DFT results

| formula | case | functional | remark | result |
|---|---|---|---|---|
| amorphous SiO$_2$ surface with an OH density of 4.1 nm⁻² | reaction EtSH → SEt* + H* (by S-H scission, opening one of the surface's Si-O bonds; EtSH = ethanethiol), surface cell area 1.45 nm², p = 10 Pa | transition-state theory on r2SCAN+rVV10 | this method missed its lab check on sticking probabilities; a lower path may exist; one patch of a glass that a learned potential made; the slab has a lower form; with estimated vibrations | log10 of the prefactor of the reaction from the adsorbed state in s⁻¹ (250 °C) 11.4; log10 of the rate constant of the reaction from the adsorbed state in s⁻¹ (250 °C) -5.6 |
| clean (100)-oriented TiN surface | reaction Ru(EtCp)(dmpd) → Ru(EtCp)* + dmpd* (Ru(EtCp)(dmpd) = (2,4-dimethylpentadienyl)(ethylcyclopentadienyl)ruthenium) at a full inhibitor layer of butanethiol (bound by BuSH → C4H9S* + ½ H2; 5.6 per nm²), less one molecule per cell,, surface cell area 1.78 nm², p = 10 Pa | transition-state theory on r2SCAN+rVV10 | not checked against measurements; from a constrained structure, not a true saddle; its electronic state is in doubt; the inhibitors move aside, over an unknown barrier; the reference layer relaxed to a lower form; with estimated vibrations | log10 of the prefactor of the reaction from the adsorbed state in s⁻¹ (250 °C) 13.6; log10 of the rate constant of the reaction from the adsorbed state in s⁻¹ (250 °C) -68.4 |
| clean (0001) surface of ruthenium | reaction [C4H9S]* + Ru(EtCp)2 → EtCp* + [C4H9S]Ru(EtCp) (Ru(EtCp)2 = bis(ethylcyclopentadienyl)ruthenium) at a full inhibitor layer of butanethiol (bound by BuSH → C4H9S* + ½ H2; 5.7 per nm²), less one molecule per cell,, surface cell area 1.57 nm², p = 10 Pa | transition-state theory on r2SCAN+rVV10 | not checked against measurements; an inhibitor lifts off the surface, over an unknown barrier; from a constrained structure, not a true saddle; includes a rearrangement of the surface; its electronic state is in doubt; the top may be a constrained point on the way into the layer; with estimated vibrations | log10 of the prefactor of the reaction from the adsorbed state in s⁻¹ (250 °C) 12.8; log10 of the rate constant of the reaction from the adsorbed state in s⁻¹ (250 °C) -16.7 |
| amorphous MoO$_3$ slab with a surface OH density of 4.1 per nm², modeling the native oxide on molybdenum | reaction O-H* + RuO4 → O-RuO3(OH)*, surface cell area 1.46 nm², p = 10 Pa | transition-state theory on r2SCAN+rVV10 | this method missed its lab check on sticking probabilities; an upper limit; from a constrained structure, not a true saddle; one patch of a glass that a learned potential made; with estimated vibrations | log10 of the prefactor of the reaction from the adsorbed state in s⁻¹ (250 °C) 13.2; log10 of the rate constant of the reaction from the adsorbed state in s⁻¹ (250 °C) 4.2 |
| hydroxylated m-ZrO$_2$($\bar{1}$11) with 4.5 bridging OH/nm² | reaction O-[C6H11]* + Ru(EtCp)2 → O-Ru(EtCp)* + [C6H11]EtCp (Ru(EtCp)2 = bis(ethylcyclopentadienyl)ruthenium) at a full inhibitor layer of 3-hexyne (bound by hexyne + H* → C6H11*; 3.0 per nm²), less one molecule per cell,, surface cell area 1.33 nm², p = 10 Pa | transition-state theory on r2SCAN+rVV10 | not checked against measurements; from a constrained structure, not a true saddle; the reference layer relaxed to a lower form; with estimated vibrations | log10 of the prefactor of the reaction from the adsorbed state in s⁻¹ (250 °C) 12.5; log10 of the rate constant of the reaction from the adsorbed state in s⁻¹ (250 °C) -19.6 |
| clean (110) surface of molybdenum | reaction MoF6 → MoF4* + F* + F* (in which further bonds part too), surface cell area 1.12 nm², p = 10 Pa | transition-state theory on r2SCAN+rVV10 | this method missed its lab check on sticking probabilities; with estimated vibrations | log10 of the prefactor of the reaction from the adsorbed state in s⁻¹ (250 °C) 12.6; log10 of the rate constant of the reaction from the adsorbed state in s⁻¹ (250 °C) 12.2 |
| bare Cu(111) | reaction AlEt3 → AlEt2* + Et* (AlEt3 = triethylaluminium), 0.88 nm² cell, gas at 10 Pa | transition-state theory on r2SCAN+rVV10 | this method missed its lab check on sticking probabilities; crowded by its periodic images | log10 of the prefactor of the reaction from the adsorbed state in s⁻¹ (250 °C) 12.5; log10 of the rate constant of the reaction from the adsorbed state in s⁻¹ (250 °C) 11.2 |
| a-Si$_3$N$_4$ surface bearing 4.3 NH$_2$ groups and 4.3 NH groups per nm² | reaction [C6H5S]* + MoO2Cl2 → Cl* + [C6H5S]MoO2Cl at a full inhibitor layer of benzenethiol (bound by PhSH + NH2* → C6H5S* + NH3; 3.4 per nm²), surface cell area 1.16 nm², p = 10 Pa | transition-state theory on r2SCAN+rVV10 | not checked against measurements; its edge-sharing tetrahedra may be unusually reactive; one patch of a glass that a learned potential made; the slab has a lower form; with estimated vibrations | log10 of the prefactor of the reaction from the adsorbed state in s⁻¹ (400 °C) 12.4; log10 of the rate constant of the reaction from the adsorbed state in s⁻¹ (400 °C) -0.4 |
| amorphous Al$_2$O$_3$ surface with an OH density of 7.2 nm⁻² | reaction ethanedithiol → C2H5S2* + H* (by S-H scission; ethanedithiol = 1,2-ethanedithiol), surface cell area 1.11 nm², p = 10 Pa | transition-state theory on r2SCAN+rVV10 | this method missed its lab check on sticking probabilities; one patch of a glass that a learned potential made; the slab has a lower form; with estimated vibrations | log10 of the prefactor of the reaction from the adsorbed state in s⁻¹ (250 °C) 11.4; log10 of the rate constant of the reaction from the adsorbed state in s⁻¹ (250 °C) 5.2 |
| amorphous Ta$_2$O$_5$ surface with an OH density of 4.7 nm⁻² | reaction O-[C5H13O2Si]* + Ru(EtCp)2 → O-Ru(EtCp)* + [C5H13O2Si]EtCp (Ru(EtCp)2 = bis(ethylcyclopentadienyl)ruthenium) at a full inhibitor layer of trimethoxy(propyl)silane (bound by Si(nPr)(OMe)3 + H* → SiC5H13O2* + CH4O; 1.6 per nm²), less one molecule per cell,, surface cell area 1.27 nm², p = 10 Pa | transition-state theory on r2SCAN+rVV10 | not checked against measurements; from a constrained structure, not a true saddle; one patch of a glass that a learned potential made; the slab has a lower form; with estimated vibrations | log10 of the prefactor of the reaction from the adsorbed state in s⁻¹ (250 °C) 12.0; log10 of the rate constant of the reaction from the adsorbed state in s⁻¹ (250 °C) -40.2 |
| bare W(110) | reaction Hf(NMe2)4 → C8H23HfN4* + H* (by C-H scission; Hf(NMe2)4 = tetrakis(dimethylamido)hafnium) at a full inhibitor layer of pyrrole (bound by pyrrole → C4H4N* + ½ H2; 4.7 per nm²), 1.48 nm² cell, gas at 10 Pa | transition-state theory on r2SCAN+rVV10 | not checked against measurements; an unconfirmed saddle; with estimated vibrations | log10 of the prefactor of the reaction from the adsorbed state in s⁻¹ (250 °C) 8.5; log10 of the rate constant of the reaction from the adsorbed state in s⁻¹ (250 °C) -10.3 |
| amorphous HfO$_2$ surface with an OH density of 6.7 nm⁻² | reaction O-H* + Hf(MeCp)2Me2 → O-Hf(MeCp)Me2* + MeCpH (Hf(MeCp)2Me2 = dimethylbis(methylcyclopentadienyl)hafnium) at a full inhibitor layer of bis(dimethylamino)dimethylsilane (bound by SiMe2(NMe2)2 + H* → SiC4H12N* + C2H7N; 1.7 per nm²), surface cell area 1.19 nm², p = 10 Pa | transition-state theory on r2SCAN+rVV10 | not checked against measurements; a higher saddle may lie on the way; a surface atom is drawn up, over an unknown barrier; an unconfirmed saddle; crowded by its periodic images; one patch of a glass that a learned potential made; with estimated vibrations | log10 of the prefactor of the reaction from the adsorbed state in s⁻¹ (250 °C) 11.9; log10 of the rate constant of the reaction from the adsorbed state in s⁻¹ (250 °C) -19.3 |